Computed values

r²SCAN predicts that AgSbO3 in C2/m has a bulk modulus of 101 GPa.
r²SCAN predicts that GaAl2P3 in I-4m2 (+2.4% uniaxial strain along [001]) has a mean transverse strain of -0.737 %.